DFT results

We ran LDA on trigonal B2NSb (#156) and found that its N(EF) is 0.201 states/eV per atom and its mean Fermi speed is 4.170 10⁵ m/s.
We ran PBE on NaCl-type cupric oxide (at 4 GPa) and found that its N(EF) is 0.739 states/eV per atom and its mean Fermi speed is 4.621 10⁵ m/s.
We ran PBE on cubic tungsten (W) (#229) and found that its N(EF) is 0.445 states/eV per atom, its mean Fermi speed is 8.086 10⁵ m/s, its Hill-averaged shear modulus GH is 148.4 GPa, its Hill-averaged Young's modulus is 382.7 GPa, its elastic constant C11 is 513.6 GPa and its elastic constant C12 is 198.0 GPa. In the lab, W (Im-3m) shows a shear modulus of 150 GPa, a Young's modulus of 411 GPa (isotropic), a C11 of 501 GPa (cubic, single crystal, 293 K) and a C12 of 198 GPa (bcc).
When hexagonal WAsI (#187) (at 2 GPa) is calculated with LDA, the N(EF) is 0.741 states/eV per atom.